{"formula": "1T-TiS2", "sg": "P-3m1", "case": "free-standing 2D crystal, 1-layer slab", "xc": "LDA", "density of electronic states g(E) within roughly 0.2 eV on either side of the Fermi level [states/eV per atom]": 0.208}
{"formula": "tetragonal SrIr2SnSb", "sg": "P4/nmm", "case": "(100) facet, film thickness 8.8 Å", "xc": "PBEsol", "specific surface energy [J m⁻²]": 1.0}